DFT results

When Al substituting for Zr at the 180° domain wall on (100) in ferroelectric orthorhombic (Pca2_1) ZrO$_{2}$ (with the tetragonal pattern reversed and the polar layers in register, charge -1, defect at (0, 0, 0) of the non-polar parent's cell, one defect per 51 Å² of wall, wall moving with oxygen crossing the cation plane) is calculated with HSE06 on r2SCAN+rVV10 geometries (remark: not checked against measurements; the wall slides freely from some places; uncorrected for its images' field, which can attract the wall), the highest overall climb for the wall to pass the defect (easier direction) is 0.301 eV and the highest overall climb for the wall to pass the defect (harder direction) is 0.477 eV.

We ran r2SCAN+rVV10 on the reaction O-SiHMe2* + H2O → O-SiMe2(OH)* + H2 (co-reactant's ligand exchange; following O-H* + SiH2Me2 → O-SiHMe2* + H2; the grafted Si is bonded to one O of the surface) on amorphous SiO$_{2}$ with 4.1 OH/nm² (1.45 nm² supercell) (remark: one patch of a glass that a learned potential made) and found that its length of the new Si-O bond in the product is 1.65 Å and its length of the new H-O bond in the product is 0.98 Å.

We ran HSE06 on r2SCAN+rVV10 geometries on wurtzite Al$_{0.75}$Sc$_{0.25}$N with Mg on 6.25% of the cation sites and compensating vacancies on 2.08% of the N sites (0 GPa, one Al$_{33}$Sc$_{12}$Mg$_{3}$N$_{47}$ quasirandom supercell, spatially uniform +P to −P switching through P6_3/mmc) and found that its calculated band gap (at the transition state) is 1.4 eV.

When the reaction MoH2(EtCp)2* + O* → MoH2(EtCp)* + cyclo[C(CH2CH3)(O)CHCHCHCH]* on Mo(110) is calculated with rev-vdW-DF2 (remark: the saddle is only one stage's, and another may be higher; the barrier may be too low, as DFT didn't follow the whole path; DFT didn't follow the whole path), the Mo-C distance in the transition state (breaking bond) is 2.96 Å, the C-O distance in the transition state (forming bond) is 1.51 Å, the magnitude of the transition state's imaginary frequency (rigid slab) is 86 cm-1, the net Bader charge on the adsorbate in the transition state is -2.21 e and the zero-point correction to the forward barrier is 0.01 eV.

We ran RPBE on an N dangling bond (backed by two Si) near the interface of Si$_{3}$N$_{4}$ on Si(001) (0.5 Å into the amorphous Si3N4 from interface 2, total charge 0, reaction: N• + H2 → N-H + H) (remark: one path at one site in one model; the released atom ends up bonded, not free; a carrier stays in the bands, so the reacting atoms have another charge; not checked against measurements) and found that its forward barrier is 0.29 eV, its reverse barrier is 1.50 eV and its reaction energy (final less initial state) is -1.22 eV.

When the gas-phase dissociative electron attachment e⁻ + ZnH(OiPr) → ZnH⁻ + OiPr is calculated with PBE0-D3(BJ)//ωB97X-D3(BJ) (remark: not checked against measurements), the thermochemical threshold energy at 0 K is 2.82 eV.

When an O vacancy holding one H in amorphous In-Ga oxide (In:Ga = 3:1) (charge +1, with H bonded to In at 1.97 Å, In at 2.00 Å, and 2.77 Å from the nearest O) is calculated with r2SCAN (remark: a learned potential made the glass; this method's wavenumbers just missed their lab check), the highest harmonic wavenumber of H is 1235 cm-1 and the Bader charge of H is -0.50 e.

When rhodium cluster containing 6 atoms, supported on tungsten(110) (unreacted adsorbed state) is calculated with RPBE (remark: the same calculation in r2SCAN+rVV10 missed its lab check), the energy of the heaped or upright form less the flat-lying form is 3.19 eV.

When the $\mathrm{V_{O}}$-$\mathrm{V_{O}}$ complex in rutile stannic oxide (ground-state configuration in each charge state) is calculated with HSE06 (remark: not checked against measurements), the lowest principal value of the elastic dipole (positive if it expands the crystal) (charge +2, Fermi level at the valence band top) is -6.5 eV, the middle principal value of the elastic dipole (positive if it expands the crystal) (charge +2, Fermi level at the valence band top) is -1.6 eV and the highest principal value of the elastic dipole (positive if it expands the crystal) (charge +2, Fermi level at the valence band top) is 11.6 eV.

We ran ωB97M-V/SMD//B3LYP-D4 with 12 explicit outer waters on the reaction [La(H$_{2}$O)$_{9}$]³⁺ + C$_{4}$H$_{4}$O$_{6}$²⁻ ⇌ [La(C$_{4}$H$_{4}$O$_{6}$)(H$_{2}$O)$_{7}$]⁺ + 2 H$_{2}$O in aqueous solution (ligand, in any protonation state: L-tartrate) (remark: this method missed its lab check; the method's mean absolute error on like measurements is 1.8 log units) and found that its log10 of the binding constant at 25 °C is 4.1 and its standard Gibbs energy of reaction at 25 °C is -23.6 kJ/mol.

We ran transition-state theory on r2SCAN-D4//PBE0-D3(BJ) on the gas-phase reaction Ru(acac)3 + NH3 → Ru(NH2)(acac)2 + Hacac (acac: acetylacetonato) (remark: not checked against measurements; the saddle lies below the separated products; a lower saddle may have been missed; the barrier from the reactants' complex may be much higher) and found that its log10 of the rate per molecule in s⁻¹ under 100 Pa of the co-reactant (200 °C) is -9.7, its log10 of the rate per molecule in s⁻¹ under 100 Pa of the co-reactant (300 °C) is -7.5 and its log10 of the rate per molecule in s⁻¹ under 100 Pa of the co-reactant (400 °C) is -6.0.

When the reaction Si-O + HF → Si-F + H-O of one molecule with one Si-O bond in borosilicate glass with four B to 15 Si (modelled as Si30B8O72) (at one 1.63 Å bond picked for a low transition state, with the attacked Si bonded to 4 O, and the leaving O to 2 Si at an angle of 133° to the bond, at the transition state) is calculated with r2SCAN+rVV10 (remark: the glass is a bond-switching model), the imaginary wavenumber with the rest of the glass held still is 445 cm-1, the distance from the attacked Si to the leaving O is 1.79 Å, the distance from the attacked Si to the molecule's F is 1.97 Å, the distance from the molecule's F to the transferred H is 1.26 Å and the distance from the leaving O to the transferred H is 1.12 Å.

When rhombohedral CsGa$_{7}$ (space group No. 166) (r2SCAN lattice parameters and atomic positions) is calculated with PBEsol + Boltzmann transport with a constant mean free path (remark: the same calculation in r2SCAN missed its lab check; so anisotropic that a polycrystal's value can lie far from the mean), the apparent carrier density from the size of the mean Hall coefficient at 295 K is 0.146 ×10²² cm⁻³ and the Hall mobility at 295 K per nm of mean free path is 9.63 cm²/(V s).

We ran ωB97X-D3(BJ) on gaseous CoH(CO)4⁺ (doublet, cation of: tetracarbonylhydridocobalt) and found that its zero-point energy is 1.105 eV.

When one Xe atom in OSG (SiCOH) with one methyl group per Si atom (modeled as Si$_{22}$C$_{22}$O$_{33}$H$_{66}$) (diffusion bottleneck in a single cell, its center 1.77 Å from the closest atom of the guest-free glass, closest contact d(Xe–H) = 2.82 Å) is calculated with r2SCAN+rVV10 (remark: the glass is a bond-switching model), the length of the hop over the barrier is 5.3 Å, the largest net move of an atom of the glass in the hop over the barrier is 2.0 Å, the barrier of that single hop from its shallower side (at coarser settings) is 0.30 eV and the barrier of that single hop from its deeper side (at coarser settings) is 0.37 eV.

When surface decomposition of CH$_{3}$C(CH)O* to CH$_{3}$CCH* + O* on the Si termination of CoSi$_{2}$(111) is calculated with rev-vdW-DF2 (remark: not checked against measurements), the reaction energy (each species adsorbed separately) is 0.14 eV.